Simulation summary

Calculations on Ba4Mn3HfO12 (R-3m) with r²SCAN+U yield a max. phonon frequency of 797 1/cm, a phonon band centre of 328 1/cm, a Debye temperature ΘD based on the mean phonon frequency ⟨ω⟩ of 630 K, a maximum phonon gap width Δω_max of 38 1/cm, a zero-point vibrational energy of 61.1 meV atom⁻¹ and a specific heat capacity at constant volume cV (T = 298 K) of 0.363 kJ/(kg K).

Calculations on NaBa4B3N6 (Im-3m) with r²SCAN yield a max. phonon frequency of 1706 1/cm, a frequency of the uppermost LO branch as q → 0 of 1687 1/cm, a phonon band centre of 395 1/cm, a Debye temperature ΘD based on the mean phonon frequency ⟨ω⟩ of 758 K, a maximum phonon gap width Δω_max of 616 1/cm and a zero-point vibrational energy of 73.4 meV atom⁻¹.

With r²SCAN, we obtain for Zr5ZnSb3 (P63/mcm) a max. phonon frequency of 260 1/cm, a phonon band centre of 155 1/cm, a Debye temperature ΘD based on the mean phonon frequency ⟨ω⟩ of 296 K, a maximum phonon gap width Δω_max of 0 1/cm, a zero-point vibrational energy of 28.7 meV atom⁻¹ and a specific heat capacity at constant volume cV (T = 298 K) of 0.241 kJ/(kg K).

With r²SCAN, we obtain for B19 MoRh a max. phonon frequency of 254 1/cm, a phonon band centre of 176 1/cm, a Debye temperature ΘD based on the mean phonon frequency ⟨ω⟩ of 337 K, a maximum phonon gap width Δω_max of 0 1/cm, a zero-point vibrational energy of 32.7 meV atom⁻¹ and a specific heat capacity at constant volume cV (T = 298 K) of 0.236 kJ/(kg K).

Calculations on SrCa2V2O8 (R-3) with r²SCAN yield a max. phonon frequency of 975 1/cm, a frequency of the uppermost LO branch as q → 0 of 975 1/cm, a phonon band centre of 364 1/cm, a Debye temperature ΘD based on the mean phonon frequency ⟨ω⟩ of 699 K, a maximum phonon gap width Δω_max of 327 1/cm and a zero-point vibrational energy of 67.8 meV atom⁻¹.

Calculations on VSb3Se8 (R-3m) with r²SCAN+rVV10 yield a max. phonon frequency of 276 1/cm, a phonon band centre of 139 1/cm, a Debye temperature ΘD based on the mean phonon frequency ⟨ω⟩ of 266 K, a maximum phonon gap width Δω_max of 10 1/cm, a zero-point vibrational energy of 25.8 meV atom⁻¹ and a specific heat capacity at constant volume cV (T = 298 K) of 0.274 kJ/(kg K).

Calculations on NaCrGe2O6 (C2/c) with r²SCAN+U yield a max. phonon frequency of 945 1/cm, a frequency of the uppermost LO branch as q → 0 of 945 1/cm, a phonon band centre of 399 1/cm, a Debye temperature ΘD based on the mean phonon frequency ⟨ω⟩ of 766 K, a maximum phonon gap width Δω_max of 152 1/cm and a zero-point vibrational energy of 74.3 meV atom⁻¹.

With r²SCAN+U, we obtain for PdCr2O6 (Pnnm) a max. phonon frequency of 689 1/cm, a frequency of the uppermost LO branch as q → 0 of 689 1/cm, a phonon band centre of 421 1/cm, a Debye temperature ΘD based on the mean phonon frequency ⟨ω⟩ of 807 K, a maximum phonon gap width Δω_max of 0 1/cm and a zero-point vibrational energy of 78.2 meV atom⁻¹.